Computed values

vdW-DF-cx run on WCr5 [C2/m], (100) surface, 8.6 Å film finished: average DOS within approximately ±0.2 eV of the Fermi level = 0.963 states/eV per atom
r²SCAN run on hexagonal AlNbZrC [No. 187], (112̄0) surface plane, thickness t = 7.9 Å finished: average DOS within approximately ±0.2 eV of the Fermi level = 0.519 states/eV per atom
GGA-PBEsol run on rhombohedral NiBaGe₂ [No. 166], (112̄0) surface plane, thickness t = 14.2 Å (remark: doubtful) finished: average DOS within approximately ±0.2 eV of the Fermi level = 0.666 states/eV per atom
r²SCAN run on Zr2Ni4InGa [P-3m1] finished: average DOS within approximately ±0.2 eV of the Fermi level = 0.606 states/eV per atom
r2SCAN+SOC run on tetragonal Ga₃PtLa [No. 107], (100) surface plane, thickness t = 6.5 Å finished: average DOS within approximately ±0.2 eV of the Fermi level = 0.606 states/eV per atom
HISS+SOC run on monoclinic CoIr₂Ge₄ [No. 12] finished: average DOS within approximately ±0.2 eV of the Fermi level = 0.298 states/eV per atom
GGA-PBEsol run on orthorhombic Au₃Sb₂ [No. 72], (010) surface plane, thickness t = 5.7 Å finished: average DOS within approximately ±0.2 eV of the Fermi level = 0.581 states/eV per atom
MVS run on Y2PtIn, (110) film, about 10 Å thick (on the ordered crystal's own axes) finished: average DOS within approximately ±0.2 eV of the Fermi level = 0.569 states/eV per atom
GGA-PBEsol run on cubic IrTi₃ [No. 225], (110) surface plane, thickness t = 4.4 Å finished: average DOS within approximately ±0.2 eV of the Fermi level = 2.007 states/eV per atom
SCAN+rVV10 run on tetragonal Al₃Au₄ [No. 139] finished: average DOS within approximately ±0.2 eV of the Fermi level = 0.121 states/eV per atom
BEEF-vdW run on orthorhombic NiFe₂Te₂ [No. 72] finished: average DOS within approximately ±0.2 eV of the Fermi level = 0.964 states/eV per atom, spin polarization ratio near the Fermi energy = -21.24 %, largest single-site spin moment (m_max) = 2.633 μ_B
r²SCAN run on orthorhombic CoTiAs [No. 62], (010) surface plane, thickness t = 7.3 Å finished: average DOS within approximately ±0.2 eV of the Fermi level = 0.812 states/eV per atom